Simulation summary

compound	symmetry	case	method	remark	result
KCuO	#139	neutral Cu_i, supercell size: 36 atoms	PW91	-	total magnetic moment per cell 1 Bohr magnetons; maximum local spin moment 0.403 Bohr magnetons
Sr2ZrTiO6	#87	Sb_Zr, 1 in every 4 substituted	PBEsol	doubtful: the moment doesn't fit the electron count, so bands are partly filled on this k-mesh	total magnetic moment per cell 0.655 Bohr magnetons; maximum local spin moment 0.097 Bohr magnetons
MgZnO2	#38	N_O (next to 2 Mg and 3 Zn), (10-10)-oriented, in-plane biaxial strain of -0.5%, 1 of 16 sites doped	PBEsol	doubtful	total magnetic moment per cell 0.208 Bohr magnetons; maximum local spin moment 0.047 Bohr magnetons
WMo3S6Se2	#156	neutral V_S (site 5 of 6), supercell size: 36 atoms	PBE+D3(BJ)	doubtful	total magnetic moment per cell 0.103 Bohr magnetons; maximum local spin moment 0.028 Bohr magnetons
K2Sb2Al2O7	#164	Pb_Sb, 1 in every 4 substituted	PBE	-	total magnetic moment per cell 1 Bohr magnetons; maximum local spin moment 0.168 Bohr magnetons
Zn2SiGeAs4	I-4	Fe substituting for Ge, 1 in 4	r2SCAN+rVV10	-	total magnetic moment per cell 4 Bohr magnetons; maximum local spin moment 3.314 Bohr magnetons
BeZnSe2	#156	Br_Se (next to 3 Be and 1 Zn), 1 in every 18 substituted	PBE+D3	doubtful	total magnetic moment per cell 0.470 Bohr magnetons; maximum local spin moment 0.049 Bohr magnetons
NaI	#225	Se_I, 1 in every 16 substituted	PBEsol	-	total magnetic moment per cell 1 Bohr magnetons; maximum local spin moment 0.408 Bohr magnetons
Mg3ZnS4	#187	In_Zn, 1 in every 4 substituted	PBE	doubtful: the moment doesn't fit the electron count, so bands are partly filled on this k-mesh	total magnetic moment per cell 0.555 Bohr magnetons; maximum local spin moment 0.190 Bohr magnetons
ZrO2	#29	neutral V_Zr, supercell size: 24 atoms	r2SCAN+rVV10	-	total magnetic moment per cell 4 Bohr magnetons; maximum local spin moment 0.880 Bohr magnetons
CdHgTe2	R3m	neutral Hg vacancy, 28-atom cell	PBEsol	doubtful: the moment doesn't fit the electron count, so bands are partly filled on this k-mesh	total magnetic moment per cell 0.636 Bohr magnetons; maximum local spin moment 0.044 Bohr magnetons
Hf3ZrO8	P-4m2	Ta substituting for Hf (site 1 of 2), 16.7% Ta	LDA	doubtful: the moment doesn't fit the electron count, so bands are partly filled on this k-mesh	total magnetic moment per cell 0.879 Bohr magnetons; maximum local spin moment 0.609 Bohr magnetons
γ-Si3N4	-	neutral V_N, supercell size: 28 atoms	PBE	doubtful	total magnetic moment per cell 0.332 Bohr magnetons; maximum local spin moment 0.063 Bohr magnetons
YIn2AlO6	#146	Ce_Y, 25% Ce-doped	PBE	-	total magnetic moment per cell 1 Bohr magnetons; maximum local spin moment 1.000 Bohr magnetons
α-cristobalite SiO2	P41212	Sb substituting for Si, 12.5% Sb	LDA	-	total magnetic moment per cell 1 Bohr magnetons; maximum local spin moment 0.184 Bohr magnetons
WMoSe2S2	#156	Br_S (site 2 of 4), 1 in every 12 substituted	PBE	doubtful	total magnetic moment per cell 0.350 Bohr magnetons; maximum local spin moment 0.085 Bohr magnetons
Ge2Si	#8	neutral V_Ge (next to 1 Ge and 3 Si), supercell size: 30 atoms	r2SCAN	doubtful	total magnetic moment per cell 0.497 Bohr magnetons; maximum local spin moment 0.102 Bohr magnetons
Sn3GeO8	#3	Ga_Sn (site 1 of 3), 1 in every 6 substituted	PBEsol	-	total magnetic moment per cell 1 Bohr magnetons; maximum local spin moment 0.144 Bohr magnetons
CdSnO3	C2/m	neutral Sn vacancy, 30-atom cell	PBE	-	total magnetic moment per cell 4 Bohr magnetons; maximum local spin moment 0.581 Bohr magnetons
HfZrS3Se	#156	neutral V_S (site 2 of 3), supercell size: 24 atoms	PBE	doubtful	total magnetic moment per cell 0.000 Bohr magnetons
In2GaAl2P5	#119	neutral P_i, supercell size: 30 atoms	PBEsol	doubtful: the moment doesn't fit the electron count, so bands are partly filled on this k-mesh	total magnetic moment per cell 0.502 Bohr magnetons; maximum local spin moment 0.071 Bohr magnetons
wurtzite AlAs	#186	Sn_As, 1 in every 18 substituted	PBE	doubtful	total magnetic moment per cell 0.500 Bohr magnetons; maximum local spin moment 0.068 Bohr magnetons
Ga2SeS	#156	Br_S (site 4 of 4), 1 in every 12 substituted	r2SCAN+D3(BJ)	doubtful: the moment doesn't fit the electron count, so bands are partly filled on this k-mesh	total magnetic moment per cell 0.500 Bohr magnetons; maximum local spin moment 0.033 Bohr magnetons
Mg2PCl	#156	neutral V_Cl, supercell size: 36 atoms	PBE	-	total magnetic moment per cell 0.999 Bohr magnetons; maximum local spin moment 0.048 Bohr magnetons
CaO	I4/mmm	neutral Li interstitial, under +3% of biaxial strain in the (001) plane, 32-atom cell	PBE	doubtful	total magnetic moment per cell 0.157 Bohr magnetons; maximum local spin moment 0.004 Bohr magnetons
alpha-CuAlCl4	-	neutral Cu_i, supercell size: 24 atoms	LDA	doubtful	total magnetic moment per cell 0.002 Bohr magnetons; maximum local spin moment 0.000 Bohr magnetons
Sc2MgO4	#227	neutral V_Sc, supercell size: 28 atoms	r2SCAN	-	total magnetic moment per cell 3 Bohr magnetons; maximum local spin moment 0.439 Bohr magnetons
InGaN2	#156	neutral V_In (site 2 of 3), supercell size: 36 atoms	PBEsol	-	total magnetic moment per cell 3 Bohr magnetons; maximum local spin moment 0.269 Bohr magnetons
HT-clinoenstatite MgSiO3	-	N_O (3-fold site), 8.33% N-doped	r2SCAN	-	total magnetic moment per cell 1 Bohr magnetons; maximum local spin moment 0.542 Bohr magnetons
Co4Pd3	#12	Cu_Pd (site 2 of 2), 16.7% Cu-doped	rVV10	-	total magnetic moment per cell 15.12 Bohr magnetons; maximum local spin moment 1.763 Bohr magnetons
BiSbSeTe2	-	neutral V_Bi (next to 4 Se and 2 Te) in a sheet, supercell size: 20 atoms	HSE06	doubtful	total magnetic moment per cell 0.000 Bohr magnetons; maximum local spin moment 0.000 Bohr magnetons
InAlN2	#122	Pb_In, 1 in every 8 substituted	LDA	doubtful	total magnetic moment per cell 0.362 Bohr magnetons; maximum local spin moment 0.050 Bohr magnetons